{"formula": "O vacancy plus F close to the interface between orthorhombic-phase Hf0.5Zr0.5O2(100) and amorphous SiO2", "case": "in orthorhombic Hf0.5Zr0.5O2, 0.3 Å from interface 2", "xc": "HSE06 hybrid DFT", "remark": "one site in one model; shallow levels aren't counted; the defect moves or rebonds away from this site; includes a wider rearrangement of the stack", "stable charge across the gap of orthorhombic Hf0.5Zr0.5O2 [e]": 1}